Calculated properties

hexagonal Co5Al in P-62m, hexagonal by GGA-PBEsol → magnetic moment 1.10 μB/atom